Calculated properties

transition-state theory on rev-vdW-DF2//r2SCAN+rVV10 predicts that the reaction [C5H9O2]* + MoO2Cl2 → Cl* + [C5H9O2]MoO2Cl at a full inhibitor layer of pivalic acid (bound by tBuCOOH + NH2* → C5H9O2* + NH3; 3.4 per nm²), less one molecule per cell, on a-Si<sub>3</sub>N<sub>4</sub> with an areal density of 4.3 per nm² for NH<sub>2</sub> and 4.3 per nm² for NH (surface cell area 1.16 nm², p = 10 Pa) (remark: not checked against measurements; from a constrained structure, not a true saddle; its edge-sharing tetrahedra may be unusually reactive; one patch of a glass that a learned potential made; the slab has a lower form; with estimated vibrations) has a log10 of the rate constant of the reaction from the adsorbed state in s⁻¹ (400 °C) of 3.0.
transition-state theory on rev-vdW-DF2//r2SCAN+rVV10 predicts that the reaction Ru(EtCp)(dmpd) → Ru(EtCp)* + dmpd* (Ru(EtCp)(dmpd) = (2,4-dimethylpentadienyl)(ethylcyclopentadienyl)ruthenium) at a full inhibitor layer of butanal (bound by butanal → C4H7O* + ½ H2; 5.6 per nm²), less one molecule per cell, on bare TiN(100) slab (surface cell area 1.78 nm², p = 10 Pa) (remark: not checked against measurements; from a constrained structure, not a true saddle; with estimated vibrations) has a log10 of the rate constant of the reaction from the adsorbed state in s⁻¹ (250 °C) of -42.7.
transition-state theory on HSE06-D3(BJ)//r2SCAN+rVV10 gives the reaction acetone → C3H5O* + H* (as an enolate) on amorphous Al<sub>2</sub>O<sub>3</sub> with 7.2 OH per 100 Å² of surface (surface cell area 1.11 nm², p = 10 Pa) (remark: r2SCAN+rVV10 missed its lab check on sticking probabilities; a lower path may exist; includes a surface proton's move; one patch of a glass that a learned potential made; other bonds change too; the slab has a lower form; with estimated vibrations) a log10 of the rate constant of the reaction from the adsorbed state in s⁻¹ (250 °C) of 2.5.
transition-state theory on rev-vdW-DF2//r2SCAN+rVV10 predicts that the reaction Ru(tmm)(CO)3 → Ru(CO)3* + tmm* (Ru(tmm)(CO)3 = tricarbonyl(trimethylenemethane)ruthenium) at a full inhibitor layer of 1-octanethiol (bound by OctSH → C8H17S* + ½ H2; 6.1 per nm²) on Cu (111), bare (surface cell area 1.48 nm², p = 10 Pa) (remark: not checked against measurements; from a constrained structure, not a true saddle; the inhibitors move aside, over an unknown barrier; with estimated vibrations) has a log10 of the rate constant of the reaction from the adsorbed state in s⁻¹ (250 °C) of -71.9.
transition-state theory on ωB97M-V//r2SCAN+rVV10 gives the reaction SnCl4 → SnCl3* + Cl* (opening one of the surface's Si-Si bonds) on Si(100)-2×1:H, with a single H on every dimer atom (surface cell area 1.18 nm², p = 10 Pa) (remark: r2SCAN+rVV10 missed its lab check on sticking probabilities; other bonds change too; with estimated vibrations) a log10 of the rate constant of the reaction from the adsorbed state in s⁻¹ (250 °C) of -1.7.
transition-state theory on ωB97M-V//r2SCAN+rVV10 predicts that the reaction O-[C4H12NSi]* + Hf(OtBu)4 → O-Hf(OtBu)3* + [C4H12NSi]OtBu (Hf(OtBu)4 = tetrakis(tert-butoxo)hafnium) at a full inhibitor layer of bis(dimethylamino)dimethylsilane (bound by SiMe2(NMe2)2 + H* → SiC4H12N* + C2H7N; 2.1 per nm²), less one molecule per cell, on amorphous SiO2 with 4.1 OH per nm² (1.45 nm² cell, gas at 10 Pa) (remark: not checked against measurements; crowded by its periodic images; from a constrained structure, not a true saddle; one patch of a glass that a learned potential made; the reference layer relaxed to a lower form; the slab has a lower form; with estimated vibrations) has a log10 of the rate constant of the reaction from the adsorbed state in s⁻¹ (250 °C) of -5.3.
transition-state theory on rev-vdW-DF2//r2SCAN+rVV10 gives the reaction HfCp(NMe2)3 → C11H22HfN3* + H* (by C-H scission; HfCp(NMe2)3 = (cyclopentadienyl)tris(dimethylamido)hafnium) at a full inhibitor layer of pyrrole (bound by pyrrole → C4H4N* + ½ H2; 4.7 per nm²) on W (110), bare (surface cell area 1.48 nm², p = 10 Pa) (remark: not checked against measurements; with estimated vibrations) a log10 of the rate constant of the reaction from the adsorbed state in s⁻¹ (250 °C) of -8.2.
transition-state theory on rev-vdW-DF2//r2SCAN+rVV10 gives the reaction MoO2Cl2 → MoO2Cl2* (between the inhibitors) at a full inhibitor layer of 1-hexyne (bound by BuCCH → C6H9* + ½ H2; 5.9 per nm²), less one molecule per cell, on Mo (110), bare (surface cell area 1.54 nm², p = 10 Pa) (remark: not checked against measurements; from a constrained structure, not a true saddle; the top may be a constrained point on the way into the layer; with estimated vibrations) a log10 of the rate constant of the reaction from the adsorbed state in s⁻¹ (400 °C) of 7.3.
transition-state theory on HSE06-D3(BJ)//r2SCAN+rVV10 predicts that the reaction O-[C5H13O2Si]* + MoO2Cl2 → O-MoOCl2(O[C5H13O2Si])* at a full inhibitor layer of trimethoxy(propyl)silane (bound by Si(nPr)(OMe)3 + H* → SiC5H13O2* + CH4O; 2.3 per nm²) on hydroxylated ZrO<sub>2</sub>(-111) in the monoclinic phase, with 4.5 bridging OH/nm² (surface cell area 1.33 nm², p = 10 Pa) (remark: not checked against measurements; from a constrained structure, not a true saddle; the true top may be higher; with estimated vibrations) has a log10 of the rate constant of the reaction from the adsorbed state in s⁻¹ (400 °C) of 5.1.
transition-state theory on optB88-vdW//r2SCAN+rVV10 predicts that the reaction Ru(tmm)(CO)3 → Ru(tmm)(CO)2* + CO (Ru(tmm)(CO)3 = tricarbonyl(trimethylenemethane)ruthenium) at a full inhibitor layer of trimethoxy(propyl)silane (bound by Si(nPr)(OMe)3 + H* → SiC5H13O2* + CH4O; 2.5 per nm²) on amorphous HfO<sub>2</sub> with 6.7 OH per 100 Å² of surface (surface cell area 1.19 nm², p = 10 Pa) (remark: not checked against measurements; from a constrained structure, not a true saddle; one patch of a glass that a learned potential made; with estimated vibrations) has a log10 of the rate constant of the reaction from the adsorbed state in s⁻¹ (250 °C) of -35.4.
transition-state theory on optB88-vdW//r2SCAN+rVV10 predicts that the reaction MoCl5 → MoCl4* + Cl* at a full inhibitor layer of butanethiol (bound by BuSH + OH* → C4H9S* + H2O; 3.1 per nm²) on amorphous Ta<sub>2</sub>O<sub>5</sub> with 4.7 OH per 100 Å² of surface (surface cell area 1.27 nm², p = 10 Pa) (remark: not checked against measurements; an unconfirmed saddle; one patch of a glass that a learned potential made; the slab has a lower form; with estimated vibrations) has a log10 of the rate constant of the reaction from the adsorbed state in s⁻¹ (400 °C) of 3.7.
transition-state theory on rev-vdW-DF2//r2SCAN+rVV10 gives the reaction O-H* + HfCp(OMe)3 → O-Hf(OMe)3* + CpH (HfCp(OMe)3 = (cyclopentadienyl)trimethoxohafnium) on Cu2O(100) with 5.6 bridging OH per nm² (a model of copper's native oxide) (1.43 nm² cell, gas at 10 Pa) (remark: this method missed its lab check on sticking probabilities; with estimated vibrations) a log10 of the rate constant of the reaction from the adsorbed state in s⁻¹ (250 °C) of 6.7.
transition-state theory on optB88-vdW//r2SCAN+rVV10 gives the reaction Ru(tmm)(CO)3 → Ru(tmm)(CO)2* + CO* (Ru(tmm)(CO)3 = tricarbonyl(trimethylenemethane)ruthenium) at a full inhibitor layer of acetic acid (bound by AcOH → C2H3O2* + ½ H2; 6.8 per nm²) on Co (0001), bare (surface cell area 1.47 nm², p = 10 Pa) (remark: not checked against measurements; a structure isn't fully relaxed; a surface atom is drawn up, over an unknown barrier; from a constrained structure, not a true saddle; the inhibitors move aside, over an unknown barrier; with estimated vibrations) a log10 of the rate constant of the reaction from the adsorbed state in s⁻¹ (250 °C) of -16.7.
transition-state theory on rev-vdW-DF2//r2SCAN+rVV10 predicts that the reaction [C2H5S]* + HfCp(NMe2)3 → NMe2* + [C2H5S]Hf(C5H5)(NMe2)2 (HfCp(NMe2)3 = (cyclopentadienyl)tris(dimethylamido)hafnium) at a full inhibitor layer of ethanethiol (bound by EtSH → C2H5S* + ½ H2; 6.3 per nm²), less one molecule per cell, on Ru (0001), bare (surface cell area 1.57 nm², p = 10 Pa) (remark: not checked against measurements; from a constrained structure, not a true saddle; with estimated vibrations) has a log10 of the rate constant of the reaction from the adsorbed state in s⁻¹ (250 °C) of -34.6.
transition-state theory on rev-vdW-DF2//r2SCAN+rVV10 predicts that the reaction [C6H6N]* + Ru(tmm)(CO)3 → [C6H6N]Ru(tmm)(CO)2* + CO (Ru(tmm)(CO)3 = tricarbonyl(trimethylenemethane)ruthenium) at a full inhibitor layer of aniline (bound by aniline + OH* → C6H6N* + H2O; 2.7 per nm²) on amorphous TiO<sub>2</sub> with 4.1 OH per 100 Å² of surface (surface cell area 1.46 nm², p = 10 Pa) (remark: not checked against measurements; an unconfirmed saddle; one patch of a glass that a learned potential made; with estimated vibrations) has a log10 of the rate constant of the reaction from the adsorbed state in s⁻¹ (250 °C) of -5.8.